Calculated properties

## TiYSbO6 (P312)
r2SCAN meta-GGA results
κL along the highest-κ direction at room temperature (r2SCAN, BTE): 9.42 W/m·K

## Sn2Cd2AsP3 (C2)
r2SCAN meta-GGA results
κL along the highest-κ direction at room temperature (r2SCAN, BTE): 13.79 W/m·K

## chalcopyrite lithium gallium telluride
r2SCAN meta-GGA results
κL along the highest-κ direction at room temperature (r2SCAN, BTE): 8.18 W/m·K

## Sc2CaS4 (Pnma)
r2SCAN meta-GGA results
κL along the highest-κ direction at room temperature (r2SCAN, BTE): 5.36 W/m·K
κL(isotopically pure)/κL(natural) − 1 (r2SCAN, 300 K): 0.94 %

## PrGaO3 (Pnma)
r2SCAN meta-GGA results
κL along the highest-κ direction at room temperature (r2SCAN, BTE): 6.56 W/m·K

## PdK2As2 (Cmcm)
r2SCAN meta-GGA results
κL along the highest-κ direction at room temperature (r2SCAN, BTE): 1.00 W/m·K

## SnWO4 (Pnna)
r2SCAN meta-GGA results
κL along the highest-κ direction at room temperature (r2SCAN, BTE): 1.90 W/m·K

## Cs2NaVO4 (P21/m)
r2SCAN+rVV10 results
κL along the highest-κ direction at room temperature (r2SCAN, BTE): 1.15 W/m·K

## ZnMgTeS (P3m1)
r2SCAN meta-GGA results
κL along the highest-κ direction at room temperature (r2SCAN, BTE): 17.64 W/m·K

## MgHgTeSe (R3m)
r2SCAN+rVV10 results
κL along the highest-κ direction at room temperature (r2SCAN, BTE): 1.93 W/m·K

## ilmenite magnesium metastannate
r2SCAN meta-GGA results
κL along the highest-κ direction at room temperature (r2SCAN, BTE): 14.02 W/m·K
κL(isotopically pure)/κL(natural) − 1 (r2SCAN, 300 K): 2.42 %

## boron subarsenide (R-3m)
r2SCAN meta-GGA results
κL along the highest-κ direction at room temperature (r2SCAN, BTE): 147.90 W/m·K